## MnCo₄In₃ (space group R3̄m, #166), +1.5% equibiaxial strain in (0001)
PBEsol results
magnetic moment per atom: 0.69 μ_B/atom